Simulation summary

Task: estimate the DFT-HSE06 result for K3Ag2CeCl9 (P-3m1).
Answer: computed minimum direct energy gap 1.16 eV, computed band gap in the presence of spin-orbit coupling 0.96 eV and computed direct gap E_g,dir with spin-orbit coupling included 1.02 eV

Q: What does DFT-r2SCAN give for CaAgGa6 (P4/mmm)?
A: The calcium 3d density of states at the Fermi energy per eV per calcium atom is 0.26, the silver 4d density of states at the Fermi energy per eV per silver atom is 0.037, the gallium 4s density of states at the Fermi energy per eV per gallium atom is 0.061 and the gallium 4p density of states at the Fermi energy per eV per gallium atom is 0.22.

Task: estimate the r²SCAN+rVV10 result for AgIBr₅ (P-1).
Answer: per-atom electron population of the occupied Ag(4d) states 9.6, occupied Ag 4d band center relative to the Fermi level -3.70 eV, per-atom electron population of the occupied I(5p) states 4.2, occupied I 5p band center relative to the Fermi level -4.21 eV, per-atom electron population of the occupied Br(4p) states 5.3 and occupied Br 4p band center relative to the Fermi level -2.16 eV

Task: estimate the DFT-r2SCAN result for Pd8In2Ge (Immm).
Answer: per-atom electron population of the occupied Ge(4s) states 1.4, occupied Ge 4s band center relative to the Fermi level -9.42 eV, per-atom electron population of the occupied Ge(4p) states 2.6 and occupied Ge 4p band center relative to the Fermi level -4.15 eV

Q: What does DFT-r2SCAN give for Ti4CoZn (P4/mmm)?
A: The formation energy is -0.23 eV per atom.

Q: What does DFT-r2SCAN give for La2Ni5Ga3 (Ibam)?
A: The mean atomic volume is 16.7 Å^3/atom.

Q: What does r²SCAN+U give for K₃FeTa₂O₉ (P-3m1)?
A: The computed band gap E_g of the nonmetallic spin channel is 4.26 eV.

Task: estimate the DFT-r2SCAN result for Pd₅InAl₂ (I4/mmm).
Answer: DOS at E_F 0.36 per eV per atom

Task: estimate the DFT-HSE06 result for CsAlSnF₆ (Cm).
Answer: computed E_gap 5.72 eV

Q: What does DFT-r2SCAN give for HfTiPd₁₄ (P4/mmm)?
A: The imaginary dielectric function ε_2 (interband only) at 0.5 eV is 88, the imaginary dielectric function ε_2 (interband only) at 0.75 eV is 47, the imaginary dielectric function ε_2 (interband only) at 1 eV is 36, the imaginary dielectric function ε_2 (interband only) at 1.25 eV is 29, the imaginary dielectric function ε_2 (interband only) at 1.5 eV is 36 and the imaginary dielectric function ε_2 (interband only) at 2 eV is 26.

Task: estimate the DFT-HSE06 result for AgPSe₃F₆ (C2/m).
Answer: computed minimum direct energy gap 2.87 eV and computed band gap in the presence of spin-orbit coupling 2.83 eV

Q: What does DFT-r2SCAN give for TlSc(CO₃)₂ (C2/c)?
A: The mean atomic volume is 13.2 Å^3/atom.

Task: estimate the DFT-r2SCAN result for SrPdAgZn (R3m).
Answer: nearest-neighbour bond length d(Pd–Zn) 2.60 Å, nearest-neighbour bond length d(Ag–Zn) 2.69 Å and nearest-neighbour bond length d(Sr–Ag) 3.16 Å

Task: estimate the r²SCAN+rVV10 result for C2H9B7Sb2 (Pna21).
Answer: average atomic basin volume of boron from Bader analysis 5.8 Å3, average atomic basin volume of carbon from Bader analysis 13.6 Å3, average atomic basin volume of antimony from Bader analysis 31.8 Å3 and average atomic basin volume of hydrogen from Bader analysis 9.7 Å3

Q: What does r²SCAN+U give for phosphophyllite (Zn₂Fe(PO₄)₂·4H₂O)?
A: The net magnetic moment μ is 0.16 μB/atom.

Q: What does DFT-r2SCAN give for La3NiAl3Ge2 (P-62m)?
A: The mean net atomic charge of La from Bader analysis is 1.34 e, the mean net atomic charge of Ni from Bader analysis is -1.48 e, the mean net atomic charge of Al from Bader analysis is 0.25 e and the mean net atomic charge of Ge from Bader analysis is -1.65 e.

Q: What does DFT-r2SCAN give for IrCuZn2 (P4/mmm)?
A: The G is 74.4 GPa, the elastic modulus is 197 GPa, the Poisson ratio is 0.32, the ρ_calc is 12.3 g/cm^3, the bulk modulus −V(∂P/∂V) is 184 GPa and the universal elastic anisotropy index is 0.99.

Task: estimate the DFT-r2SCAN result for SrHgF6 (R-3m).
Answer: ab-plane hole mass 2.5 mₑ and m_h* (∥ c) 1.0 mₑ

Task: estimate the DFT-HSE06 result for RbH₂PO₃S (Cm).
Answer: computed E_gap 5.92 eV

Task: estimate the DFT-r2SCAN result for BaCaCuSi₃ (Fmmm).
Answer: real permittivity ε′ at 633 nm 8.5 and imaginary part of the relative permittivity at 633 nm 12

Task: estimate the DFT-r2SCAN result for Hf₂Zn (I4/mcm).
Answer: total DOS at the Fermi energy calculated with SOC 0.74 per eV per atom and cohesive energy with SOC 4.66 eV per atom

Q: What does r²SCAN shifted to the HSE06 gap give for NaLiCdF₄ (Imma)?
A: The static index of refraction (electronic only) is 1.43, the electronic dielectric constant is 2.04, the index of refraction n for 589 nm light is 1.44, the long-wavelength birefringence is 0.013, the optical anisotropy Δn (589 nm) is 0.014 and the Abbe value is 75.

Task: estimate the DFT-r2SCAN result for Ti₂Ta₄W (P-1).
Answer: electric field gradient V_zz at Ti -2.06 ×10²¹ V/m², EFG asymmetry parameter η at the Ti site 0.78, size of the Ti NMR quadrupolar coupling C_Q 12.3 MHz, position of the highest-frequency peak in the titanium NQR spectrum 2.46 MHz, electric field gradient V_zz at W 9.27 ×10²¹ V/m² and EFG asymmetry parameter η at the W site 0.19

Task: estimate the r²SCAN+rVV10 result for PtPSe₄ (C2/m).
Answer: bulk resistivity times mean free path along the axis where the product is largest 64.0 ×10⁻¹⁶ Ω m²

Q: What does DFT-r2SCAN give for YSc₂RhAl₃Si₂ (Amm2)?
A: The bare plasma frequency ω_pl is 2.71 eV, the Fermi velocity v_F (rms) is 4.15 ×10⁵ m/s, the interconnect figure of merit ρλ is 29.3 ×10⁻¹⁶ Ω m², the ħω_p,min is 2.59 eV, the ħω_p (max) is 2.82 eV and the ρ × λ (best axis) is 24.2 ×10⁻¹⁶ Ω m².

Task: estimate the r²SCAN+rVV10 result for CuAs₂Se (P3m1).
Answer: formation energy -0.07 eV per atom

Q: What does DFT-r2SCAN give for AcCoN₃ (C2/m)?
A: The mean net atomic charge of Co from Bader analysis is 0.50 e, the mean net atomic charge of Ac from Bader analysis is 2.06 e and the mean net atomic charge of N from Bader analysis is -0.85 e.

Q: What does DFT-HSE06 give for CsRb2Ag3P2 (R-3m)?
A: The computed E_gap is 1.92 eV.

Q: What does DFT-r2SCAN give for Ti₂TaMo (Immm)?
A: The DOS at E_F is 1.10 per eV per atom.

Q: What does r²SCAN+rVV10 give for CuC4NH3I (P-1)?
A: The size of the N NMR quadrupolar coupling C_Q is 3.10 MHz, the position of the highest-frequency peak in the nitrogen NQR spectrum is 2.35 MHz, the electric field gradient V_zz at I is 26.5 ×10²¹ V/m², the EFG asymmetry parameter η at the I site is 0.63, the size of the I NMR quadrupolar coupling C_Q is 441 MHz and the position of the highest-frequency peak in the iodine NQR spectrum is 124 MHz.

Q: What does DFT-r2SCAN give for Ca₅Pd₂Ga (I4/mcm)?
A: The size of the Ga NMR quadrupolar coupling C_Q is 2.83 MHz and the position of the highest-frequency peak in the gallium NQR spectrum is 1.41 MHz.

Task: estimate the r²SCAN+rVV10 result for CaSn2F6 (P-1).
Answer: bulk modulus B 28 GPa